1. baddeleyite-type hafnium oxide, C-on-O substitution paired with an interstitial H atom (C<sub>O</sub>–H<sub>i</sub>), charge -1, at a 4-fold site of O, C1 symmetry, local vibrational mode: the highest of 2, mainly a stretch of C-H: RPBE at r2SCAN's lattice mode frequency (harmonic) 2866 cm⁻¹
2. amorphous In-Ga mixed oxide with a molar In-to-Ga ratio of 1:1, O atom (bonded to 1 In and 2 Ga; 2.91 Å from the defect) at an O vacancy holding one H (charge -1; as H on metal; the missing O was bonded to 2 In and 1 Ga; nearest metals In at 1.8 Å, In at 2.1 Å, Ga at 2.1 Å, In at 3.7 Å and Ga at 3.7 Å): HSE06 on r2SCAN geometries (remark: such values missed their lab check; a learned potential made the glass; metals trap two of the electrons, and in HSE06 such forms are almost never as stable as charge +1) C_Q(¹⁷O) 4.58 MHz
3. rhodium (Rh) [Fm-3m], substitutional S dopant (SRh): r2SCAN defect relaxation volume (216-site supercell) 2.3 Å3, d<sub>min</sub>(defect–Rh) 2.34 angstrom, Δr(S), displacement of the defect atom from the site centre 0.58 angstrom, Bader charge of the S defect atom -0.33 e
4. ferroelectric t-PbTiO<sub>3</sub>(001) (P4mm) between (001)-oriented platinum plates with no voltage across them, 21 cation planes thick, ending in TiO2, fcc Pt strained to fit the film, abrupt single-domain model: TASK on r2SCAN+rVV10 geometries (remark: not checked against measurements) out-of-plane electric field E<sub>z</sub> inside the film (negative if antiparallel to P) -1.3 MV/cm
5. tellurium–hafnium neutral-atom pair in isolation, lowest-lying state found, classical elastic scattering, repulsive part of the interaction, Hf initially at rest, vs. Te lab kinetic energy: scalar-relativistic r2SCAN (remark: not checked against measurements) S<sub>n</sub>(E = 171 eV) 476 eV Å², S<sub>n</sub>(E = 514 eV) 914 eV Å², S<sub>n</sub>(E = 1715 eV) 1720 eV Å², S<sub>n</sub>(E = 5145 eV) 2910 eV Å²
6. silicon (Si), interstitial F atom paired with an interstitial F atom (F<sub>i</sub>–F<sub>i</sub>), charge 0, C2h symmetry, atom: one of the defect's two F, with 2 Si as neighbours: r2SCAN (remark: further local modes may be missing) Si–F–Si bond angle 112 degrees
7. adsorbed CNC(CH₂)NC on Ru(0001) with preadsorbed CN at 3.9 per nm², 1.02 nm² cell: RPBE//rev-vdW-DF2 (remark: the same calculation in rev-vdW-DF2 missed its lab check on clean surfaces; the layer rearranges into a higher form than its reference, and a lower one may exist) formation energy E<sub>f</sub> with respect to gaseous CH<sub>4</sub>, NH<sub>3</sub> and H<sub>2</sub> 8.15 eV, coverage-induced change in adsorption energy from the clean surface (positive if weaker) 0.74 eV
8. amorphous phase of In-Ga-Zn-O with 1:1:2 cation stoichiometry, O atom (bonded to 2 In and 2 Zn at 2.02 to 2.26 Å), pristine structure from quench run 2: LAK on r2SCAN geometries (remark: such values missed their lab check; a learned potential made the glass; the sign means little, as η is near 1) C_Q(¹⁷O) 2.86 MHz